According to DFT (r2SCAN), a Zr-on-Hf substitution (9-fold site) in PtMoHf2Si2 (Pmn2_1) (1 out of 8) has a relative change in volume per atom of 0.386 %.
According to DFT-PBEsol, the (010) facet of Al2AuTi3 (Cmmm) (thickness t = 5.9 Å) has a specific surface energy of 1.97 J m⁻².
At the DFT (r2SCAN) level, a Rh-on-In substitution in TlSe-type In0.5Ga0.5Te (1 out of 8) (remark: doubtful: the cell's symmetry or starting geometry may have kept it from a lower structure) shows an avg. dopant–NN distance (10 neighbors) of 3.393 Å.
According to PET-MAD-S 1.6 (machine-learned potential), the (100) facet of AgK4Cl5 (I4) (thickness t = 14.3 Å) has a specific surface energy of 0.20 J m⁻².
According to hybrid DFT (HSE06), a Zn-on-Au substitution (next to 2 Si) in Au3Ba2Si (Pmm2) (1 out of 12) has a density of states N(E) averaged over approximately EF ± 0.4 eV of 0.440 states/eV per atom.
At the DFT-PBEsol level, Li2CdSiTeSe3 (Cm) shows an average electronic part of the relative permittivity of 6.365 and a polarization-averaged long-wavelength refractive index of 2.523.
At the HSE06@PBE level, the (100) facet of Sn2Zn2GeO8 (C2/m) (thickness t = 5.2 Å) shows a calculated band-gap energy of 3.86 eV.
According to DFT (r2SCAN), an Al-on-Ga substitution in Ga6Ti10N (P-31m) (16.7% Al doping) has a density of states N(E) averaged over approximately EF ± 0.4 eV of 0.859 states/eV per atom.